1. Al1 B1 N1 Sb1 [R3m]: TPSS density of states within about 0.4 eV of the Fermi energy 0.143 states/eV per atom
2. SnPbSi4Ge6 [C222]: GFN1-xTB (tight binding) B0 69 GPa
3. Ga1 In3 P3 Sb1 [R3m], Cd on the Ga site (Cd_{Ga}), site fraction 1/4: r2SCAN lattice parameter a 8.441 Å, c 10.39 Å, average bond length at the dopant site (4 nearest neighbors) 2.626 Å, change in average atomic volume 1.097 %
4. Hf1 Se8 Ti2 Zr1 [P2/m], free-standing 2D crystal, 1 monolayer: PBE+D3(BJ) work function Φ 5.27 eV